1. CuBe [Pm-3m], in shear on (110) along [001], other stresses relaxed: DFT-r2SCAN (remark: past the first instability in r2SCAN) distance between the Cu-Be neighbours that the load stretches most (at 14% shear strain) 2.500 Å, distance between the Cu-Be neighbours that the load stretches most (at 17.5% shear strain) 2.554 Å, distance between the Cu-Be neighbours that the load stretches most (at 21% shear strain) 2.610 Å, distance between the Cu-Be neighbours that the load stretches most (at 24.5% shear strain) 2.667 Å, distance between the Cu-Be neighbours that the load stretches most (at 28% shear strain) 2.723 Å